{"formula": "tungsten carbide", "sg": "P-6m2", "case": "rhodium diffusing by the vacancy mechanism, substitutional on the C site, paired with V_C", "xc": "PBEsol on r2SCAN geometries", "remark": "the same calculation in r2SCAN missed its lab check; an upper bound", "activation energy for diffusion with a frozen-in vacancy concentration [eV]": 2.51}
{"formula": "niobium nitride", "sg": "P-6m2", "case": "iridium diffusing by the vacancy mechanism, substitutional on the N site, paired with V_N", "xc": "optB86b-vdW on r2SCAN geometries", "remark": "the same calculation in r2SCAN missed its lab check", "activation energy for diffusion with a frozen-in vacancy concentration [eV]": 2.19}
{"formula": "NbB2", "sg": "P6/mmm", "case": "Cr migration by the vacancy mechanism, on Nb's site, paired with a vacancy of Nb", "xc": "RPBE on r2SCAN geometries", "remark": "the same calculation in r2SCAN missed its lab check", "activation energy for diffusion with a frozen-in vacancy concentration [eV]": 5.13}
{"formula": "OsAl", "sg": "Pm-3m", "case": "silver diffusing by the vacancy mechanism, substitutional on the Al site, paired with V_Al", "xc": "r²SCAN", "remark": "this method missed its lab check; an upper bound", "activation energy for diffusion with a frozen-in vacancy concentration [eV]": 2.64}
{"formula": "nickel monoaluminide", "sg": "Pm-3m", "case": "ruthenium diffusing by the vacancy mechanism, starting from Ru_Al + V_Al, lowest-energy pair with Ru moved to the Ni site", "xc": "PBEsol on r2SCAN geometries", "remark": "the same calculation in r2SCAN missed its lab check; a lower, disordered structure isn't counted; an upper bound", "activation energy for diffusion with a frozen-in vacancy concentration [eV]": 1.86}
{"formula": "titanium disilicide", "sg": "Cmcm", "case": "nickel diffusing by the vacancy mechanism, substituting for Ti, with an Ti vacancy partner, cell setting a < c < b", "xc": "RPBE on r2SCAN geometries", "remark": "the same calculation in r2SCAN missed its lab check", "activation energy for diffusion with a frozen-in vacancy concentration [eV]": 3.43}
{"formula": "molybdenum monocarbide", "sg": "P-6m2", "case": "zinc diffusing by the vacancy mechanism, substitutional on the C site, paired with V_C", "xc": "RPBE on r2SCAN geometries", "remark": "the same calculation in r2SCAN missed its lab check", "activation energy for diffusion with a frozen-in vacancy concentration [eV]": 1.55}
{"formula": "Nb4N3", "sg": "I4/mmm", "case": "Mn migration by the vacancy mechanism, on Nb's site, paired with a vacancy of Nb", "xc": "r²SCAN", "remark": "this method missed its lab check", "activation energy for diffusion with a frozen-in vacancy concentration [eV]": 3.40}
{"formula": "iridium oxide", "sg": "P42/mnm", "case": "tantalum diffusing by the vacancy mechanism, substitutional on the Ir site, paired with V_Ir", "xc": "RPBE on r2SCAN geometries", "remark": "the same calculation in r2SCAN missed its lab check; a lower path may be missing", "activation energy for diffusion with a frozen-in vacancy concentration [eV]": 3.80}
{"formula": "zirconium disilicide", "sg": "Cmcm", "case": "cobalt diffusing by the vacancy mechanism, on Zr's site, paired with a Zr vacancy, axes c < a < b", "xc": "PBEsol on r2SCAN geometries", "remark": "the same calculation in r2SCAN missed its lab check", "activation energy for diffusion with a frozen-in vacancy concentration [eV]": 3.07}
{"formula": "tantalum diboride", "sg": "P6/mmm", "case": "rhodium diffusing by the vacancy mechanism, substitutional on the Ta site, paired with V_Ta", "xc": "RPBE on r2SCAN geometries", "remark": "the same calculation in r2SCAN missed its lab check", "activation energy for diffusion with a frozen-in vacancy concentration [eV]": 4.51}
{"formula": "palladium silicide", "sg": "P-62m", "case": "manganese diffusing by the vacancy mechanism, substitutional on the Pd site, paired with V_Pd", "xc": "PBEsol on r2SCAN geometries", "remark": "the same calculation in r2SCAN missed its lab check", "activation energy for diffusion with a frozen-in vacancy concentration [eV]": 1.29}
{"formula": "Ru2Al3", "sg": "I4/mmm", "case": "magnesium diffusing by the vacancy mechanism, substitutional on the Al site, paired with V_Al", "xc": "r²SCAN", "remark": "this method missed its lab check; an upper bound", "activation energy for diffusion with a frozen-in vacancy concentration [eV]": 1.00}
{"formula": "ruthenium monosilicide", "sg": "Pm-3m", "case": "hafnium diffusing by the vacancy mechanism, substitutional on the Ru site, paired with V_Ru", "xc": "PBEsol on r2SCAN geometries", "remark": "the same calculation in r2SCAN missed its lab check; may not be converged with the cell's size; an upper bound", "activation energy for diffusion with a frozen-in vacancy concentration [eV]": 3.28}
{"formula": "vanadium nitride", "sg": "P-6m2", "case": "cadmium diffusing by the vacancy mechanism, substitutional on the N site, paired with V_N", "xc": "optB86b-vdW on r2SCAN geometries", "remark": "the same calculation in r2SCAN missed its lab check; a structure wasn't relaxed in its final electronic state; an upper bound", "activation energy for diffusion with a frozen-in vacancy concentration [eV]": 2.20}
{"formula": "vanadium aluminum carbide", "sg": "P63/mmc", "case": "osmium diffusing by the vacancy mechanism, substitutional on the Al site, paired with V_Al", "xc": "r²SCAN", "remark": "this method missed its lab check", "activation energy for diffusion with a frozen-in vacancy concentration [eV]": 1.38}